First-principles data

Formula, Space group, System, experimental value, Theory, Remark, Result
lutetium niobate (LuNbO4), No. 13, "(001) surface, slab thickness = 5.2 Å", -, HSE06@PBE, -, calculated band gap 5.98 eV
TaMoS2Se2, No. 187, -, -, r2SCAN+D3(BJ), -, lattice constant a 3.312 Å; lattice constant c 12.58 Å
TaNbC(11-20) surface, No. 156, slab thickness = 6.2 Å, -, DFT (PBEsol), -, surface energy 3.63 J/m2
silicon dioxide (SiO2), No. 33, "point defect V_{O}^× (site 2 of 2), calculated in a cell of 24 atoms", -, DFT (PBE), -, mean outward shift of the defect site's first shell of neighbours -0.308 Å; largest shift of a host atom 0.579 Å
copper indium sulfide (CuInS2), No. 194, "(11-20) surface, slab thickness = 9.8 Å", "CuInS2 (chalcopyrite, I-42d): electron affinity 4.04 eV", DFT (PBE), -, electron affinity 4.59 eV
ordered Mg0.4Cd0.2Hg0.4S(100) surface, No. 119, slab thickness = 8.2 Å, -, PBE+D3, "doubtful: the cells may differ in a second way, such as a distortion that only some of them made, so their differences needn't come from the stated change", electron affinity 4.09 eV
PtNi3, No. 166, -, -, DFT (PBEsol), -, density of states within about 0.4 eV of the Fermi level 1.470 states/eV per atom; spin polarisation near the Fermi level -63.13 %; largest spin moment on one atom 0.764 μB
BiSb3Te6, -, "point defect Br_{Te} (site 1 of 6) in a sheet, site fraction 1/12", -, DFT (PBEsol), doubtful: it includes the strain energy of another functional's geometry, substitution energy -0.17 eV